- As on the Si sublattice at the coincidence-site interface of B20 CoSi(001) and O-terminated α-quartz SiO₂(0001), 1.54 nm² of interface per solute atom, surface cell ratio 8:7, relative rotation 0°, residual SiO₂ strain 2.9% / 1.8%: DFT (r2SCAN) (remark: not checked against measurements; an idealized interface, with no sites tried inside the SiO2; the partner has distorted; the host has moments that may be an artifact; the interface was relaxed in a higher electronic state) energy change on moving the solute from a substitutional site in bulk CoSi to the most stable segregation site -1.44 eV
- substitutional P on Co sites at the CoSi(001)/TiN(111) interface (B20 CoSi, Ti-terminated TiN), 1.15 nm² of interface per solute atom, surface cell ratio 6:15, relative rotation 0°, residual TiN strain 1.5% / -2.4%: RPBE (remark: not checked against measurements; an idealized interface, with no sites tried inside the TiN; the interface was relaxed in a higher electronic state; the solute relaxes over 1 Å off that site) energy change on moving the solute from a substitutional site in bulk CoSi to the most stable segregation site -3.04 eV